Computed values

compound  symmetry  system  functional  remark  result
tantalum disulphide (TaS2)  -  2D sheet, ε_biax = +1% in plane  GGA-PBE  -  frequency of the lowest Γ-point optical mode (negative values denote imaginary frequencies) 213.6 cm^-1
CdSnO2  P4mm, tetragonal  -  DFT-LDA  -  theoretical minimum direct band gap 1.083 eV
L12 FePd3  Pm-3m  -  revPBE  -  V/N 15.0 A^3/atom
Na2ScBiSb  P4/nmm, tetragonal  with the lattice vectors of Na2NdBiSb  r²SCAN  doubtful  N(E) within ~0.2 eV of EF 0.255 states/eV per atom